Simulation summary

Within optB88-vdW on rev-vdW-DF2 geometries, an ordered monolayer of the sulfonic acid C4H10O3S (R-SO3H → RSO3* + H*, R = butyl, H* on a surface anion) on adsorbate-free RuO2(110) (remark: not checked against measurements; r2SCAN+rVV10's magnetism here may be an artefact; a small difference, which magnifies errors; at one density or more, not every molecule is bonded to the surface; at one density or more, without spin, though the layer may be magnetic) is found to have an incremental reaction energy per added molecule (3.40 → 5.10 nm⁻², negative if exothermic) of -1.0 eV. An ordered monolayer of the carboxylic acid C11H5F17O2 (R-COOH → RCOO* + H*, R = 1H,1H,2H,2H-perfluorodecyl, H* on a surface anion) on pristine α-Al2O3(1-102) was studied in optB88-vdW on rev-vdW-DF2 geometries (remark: not checked against measurements; a small difference, which magnifies errors), where its incremental reaction energy per added molecule (2.05 → 2.74 nm⁻², negative if exothermic) equals -4.2 eV and its incremental reaction energy per added molecule (2.74 → 3.08 nm⁻², negative if exothermic) equals -4.1 eV. An ordered monolayer of the carboxylic acid C13H23F3O2 (R-COOH → RCOO* + ½ H2, R = 12,12,12-trifluorododecyl) on clean silver (111) surface was studied in rev-vdW-DF2 (remark: not checked against measurements; a small difference, which magnifies errors), where its incremental reaction energy per added molecule (3.47 → 3.97 nm⁻², negative if exothermic) equals -1.2 eV and its incremental reaction energy per added molecule (3.97 → 4.63 nm⁻², negative if exothermic) equals -0.9 eV. An ordered monolayer of the phosphonic acid C4H11O3P (R-PO(OH)2 → RPO3H* + H*, R = butyl, H* on a surface anion) on bare tetragonal SrTiO3(001), TiO2-ended was studied in rev-vdW-DF2 (remark: not checked against measurements; a small difference, which magnifies errors; at one density or more, a proton has passed between the heads, so the equation gives their average form), where its incremental reaction energy per added molecule (3.30 → 4.95 nm⁻², negative if exothermic) equals -1.3 eV. Within rev-vdW-DF2, an ordered monolayer of the sulfonic acid C6H6O3S (R-SO3H → RSO3* + H*, R = phenyl, H* on a surface anion) on adsorbate-free Cu2O(111) (remark: not checked against measurements; a non-stoichiometric surface may be more stable; a small difference, which magnifies errors; at one density or more, not every molecule is bonded to the surface; at one density or more, protons moved, so the layer isn't quite the equation's product; at one density or more, includes a rearrangement of the surface) is found to have an incremental reaction energy per added molecule (3.23 → 4.84 nm⁻², negative if exothermic) of -0.8 eV. An ordered monolayer of the thiol C11H25NS (R-SH → RS* + ½ H2, R = 11-aminoundecyl) on clean tungsten (110) surface was studied in r2SCAN+rVV10 on rev-vdW-DF2 geometries (remark: not checked against measurements; a small difference, which magnifies errors), where its incremental reaction energy per added molecule (3.54 → 4.04 nm⁻², negative if exothermic) equals -3.7 eV and its incremental reaction energy per added molecule (4.04 → 4.72 nm⁻², negative if exothermic) equals -3.0 eV. Within r2SCAN+rVV10 on rev-vdW-DF2 geometries, an ordered monolayer of the alcohol C12H26O (R-OH → RO* + H*, R = dodecyl, H* on a surface anion) on clean β-Ga2O3(010) (remark: not checked against measurements; the uncoated surface has a lower, rebuilt form; a small difference, which magnifies errors; at one density or more, includes a rearrangement of the surface) is found to have an incremental reaction energy per added molecule (1.46 → 2.91 nm⁻², negative if exothermic) of -2.7 eV. An ordered monolayer of the phosphonic acid C2H7O3P (R-PO(OH)2 → RPO3H* + ½ H2, R = ethyl) on clean rhodium (111) surface was studied in r2SCAN+rVV10 on rev-vdW-DF2 geometries (remark: not checked against measurements; a small difference, which magnifies errors), where its incremental reaction energy per added molecule (3.22 → 4.02 nm⁻², negative if exothermic) equals -2.0 eV and its incremental reaction energy per added molecule (4.02 → 4.60 nm⁻², negative if exothermic) equals -1.8 eV. An ordered monolayer of the sulfonic acid C10H5F17O3S (R-SO3H → RSO3* + ½ H2, R = 1H,1H,2H,2H-perfluorodecyl) on clean molybdenum (110) surface was studied in BEEF-vdW on rev-vdW-DF2 geometries (remark: not checked against measurements; a small difference, which magnifies errors), where its incremental reaction energy per added molecule (2.38 → 2.86 nm⁻², negative if exothermic) equals -3.3 eV and its incremental reaction energy per added molecule (2.86 → 3.58 nm⁻², negative if exothermic) equals -3.5 eV. An ordered monolayer of the carboxylic acid C13H10O2 (R-COOH → RCOO* + H*, R = biphenyl-4-yl, H* on a surface anion) on bare rutile TiO2(110) was studied in r2SCAN+rVV10 on rev-vdW-DF2 geometries (remark: not checked against measurements; sensitive to the slab's thickness; a small difference, which magnifies errors), where its incremental reaction energy per added molecule (2.61 → 3.49 nm⁻², negative if exothermic) equals -2.0 eV. Within r2SCAN+rVV10 on rev-vdW-DF2 geometries, an ordered monolayer of the phosphonic acid C8H19O3P (R-PO(OH)2 → RPO3* + H2, R = octyl) on clean aluminum (111) surface (remark: not checked against measurements; a thicker slab binds a little more weakly; a small difference, which magnifies errors; at one density or more, the molecules pull a cation off the surface, and may etch it) is found to have an incremental reaction energy per added molecule (4.15 → 4.84 nm⁻², negative if exothermic) of -9.0 eV. Within BEEF-vdW on rev-vdW-DF2 geometries, an ordered monolayer of the carboxylic acid C12H24O3 (R-COOH → RCOO* + H*, R = 11-hydroxyundecyl, H* on a surface anion) on bare rutile SnO2(110) (remark: not checked against measurements; sensitive to the slab's thickness; a small difference, which magnifies errors) is found to have an incremental reaction energy per added molecule (2.33 → 3.11 nm⁻², negative if exothermic) of -1.9 eV. Within BEEF-vdW on rev-vdW-DF2 geometries, an ordered monolayer of the phosphonic acid C6H2F5O3P (R-PO(OH)2 → RPO3H* + ½ H2, R = pentafluorophenyl) on clean gold (111) surface (remark: not checked against measurements; without the herringbone reconstruction; a small difference, which magnifies errors) is found to have an incremental reaction energy per added molecule (2.75 → 3.43 nm⁻², negative if exothermic) of -0.7 eV and an incremental reaction energy per added molecule (3.43 → 3.92 nm⁻², negative if exothermic) of -0.5 eV. Within BEEF-vdW on rev-vdW-DF2 geometries, an ordered monolayer of the phosphonic acid C2H7O3P (R-PO(OH)2 → RPO3H* + H*, R = ethyl, H* on a surface anion) on clean wz-ZnO(10-10) surface (remark: not checked against measurements; a small difference, which magnifies errors; at one density or more, a proton has passed between the heads, so the equation gives their average form) is found to have an incremental reaction energy per added molecule (2.98 → 3.98 nm⁻², negative if exothermic) of -1.3 eV. An ordered monolayer of the sulfonic acid C18H38O3S (R-SO3H → RSO3* + H*, R = octadecyl, H* on a surface anion) on clean hexagonal La2O3(0001) was studied in r2SCAN+rVV10 on rev-vdW-DF2 geometries (remark: not checked against measurements; a small difference, which magnifies errors; at one density or more, includes a rearrangement of the surface), where its incremental reaction energy per added molecule (2.99 → 3.74 nm⁻², negative if exothermic) equals -4.2 eV and its incremental reaction energy per added molecule (3.74 → 4.99 nm⁻², negative if exothermic) equals -0.8 eV. An ordered monolayer of the thiol C6HF5S (R-SH → RS* + ½ H2, R = pentafluorophenyl) on adsorbate-free TiN(100) was studied in optB88-vdW on rev-vdW-DF2 geometries (remark: not checked against measurements; a small difference, which magnifies errors), where its incremental reaction energy per added molecule (2.80 → 3.20 nm⁻², negative if exothermic) equals -1.5 eV and its incremental reaction energy per added molecule (3.20 → 3.74 nm⁻², negative if exothermic) equals -1.9 eV.